Computed values

LDA run on rhombohedral Bi2GeTe4 [R3m, no. 160] finished: directional harmonic mean hole mass ⟨1/m_h*⟩⁻¹ = 0.227 m_e
GGA-PBEsol run on AlN [F-43m], (110) surface, 9.3 Å film finished: electron affinity = 3.1 eV [experiment: AlN (wurtzite, P63mc): electron affinity 1.9 eV (298 K)]
HSE run on orthorhombic ordered Ge0.25Si0.75O2 [Cmmm, no. 65] finished: calculated largest gap near E_F = 5.979 eV, calculated electronic gap between occupied and empty levels = 5.979 eV
GGA-PBEsol run on monoclinic NiPtRu2 [Cm, no. 8] finished: calculated energy band gap = 0.0 eV